formula & space group & functional & result \\
\hline
C$_{18}$H$_{17}$IO$_3$ & P2$_1$ & r2SCAN+rVV10 & mean Bader charge (C) 0.12 e; mean Bader charge (H) 0.08 e; mean Bader charge (O) -1.20 e; mean Bader charge (I) 0.06 e \\
V$_{12}$NiPt$_3$ & Pmmm & r²SCAN & mean Bader charge (V) 0.70 e; mean Bader charge (Ni) -1.45 e; mean Bader charge (Pt) -2.32 e \\
HfSi$_2$ & P6$_2$22 & r²SCAN & mean Bader charge (Hf) 1.39 e; mean Bader charge (Si) -0.70 e \\
Ca$_7$Al$_3$N$_2$ & Cmmm & r²SCAN & mean Bader charge (Ca) 1.33 e; mean Bader charge (Al) -1.71 e; mean Bader charge (N) -2.07 e \\
Rb$_2$LiCrCl$_6$ & P$\bar{3}$m1 & r2SCAN+U+rVV10 & mean Bader charge (Rb) 0.88 e; mean Bader charge (Li) 0.90 e; mean Bader charge (Cr) 1.65 e; mean Bader charge (Cl) -0.72 e \\
Tl$_2$Sn$_2$S$_3$ & C2/c & r2SCAN+rVV10 & mean Bader charge (Tl) 0.54 e; mean Bader charge (Sn) 0.98 e; mean Bader charge (S) -1.01 e \\
La$_3$AsS$_2$ & Immm & r2SCAN+rVV10 & mean Bader charge (La) 1.61 e; mean Bader charge (As) -1.80 e; mean Bader charge (S) -1.52 e \\
Na$_2$Cr$_2$As$_2$H & I4/mmm & r²SCAN & mean Bader charge (Na) 0.82 e; mean Bader charge (Cr) 0.91 e; mean Bader charge (As) -1.45 e; mean Bader charge (H) -0.57 e \\
ZnSnAs$_2$ & P$\bar{4}$m2 & r2SCAN+rVV10 & mean Bader charge (Zn) 0.57 e; mean Bader charge (Sn) 0.83 e; mean Bader charge (As) -0.70 e \\
B$_4$C & P1 & r²SCAN & mean Bader charge (B) 0.48 e; mean Bader charge (C) -1.92 e \\
SrRuO$_3$ & P6$_3$mc & r²SCAN & mean Bader charge (Sr) 1.67 e; mean Bader charge (Ru) 1.65 e; mean Bader charge (O) -1.11 e \\
BiCr$_2$TiO$_8$ & Cmmm & r2SCAN+U & mean Bader charge (Bi) 2.65 e; mean Bader charge (Cr) 2.02 e; mean Bader charge (Ti) 2.42 e; mean Bader charge (O) -1.14 e \\